Calculated properties

Q: What does r2SCAN give for orthorhombic YRh2B in Pnma?
A: The G is 41 GPa and the Young's modulus of elasticity is 114 GPa.

Q: What does r2SCAN give for Sr2InTaO6 in R3?
A: The G is 48.3 GPa and the Young's modulus of elasticity is 128 GPa.

Q: What does PBE give for tetragonal HoFeBS in P4/nmm (no spin)?
A: The G is 62 GPa and the Young's modulus of elasticity is 151 GPa.

Q: What does PBE give for C14 YOs2 in P63/mmc?
A: The G is 50.5 GPa and the Young's modulus of elasticity is 140 GPa.